Task: estimate the r2SCAN result for PdNiSc₂C in No. 123.
Answer: C 2p electron count per atom (filled states) 3.6 and occupied C 2p band centre relative to EF -3.71 eV

Task: estimate the r2SCAN result for Ag₃LiTe₂ in No. 12.
Answer: energy above the hull (EAH) 46 meV/atom, cohesive energy per atom 2.78 eV atom⁻¹, density ρ 6.61 g/cm3 and ΔEf with SOC -0.324 eV atom⁻¹